* Cr2SbTe6 (11-20) (P-31m), 10.5 Å film: r²SCAN (remark: not the ground state) near-Fermi-level density of states (DOS, window half-width ≈ 0.2 eV) 0.532 states/eV per atom, near-E_F spin polarization 24.96 %, highest spin moment of any atom 3.116 Bohr magnetons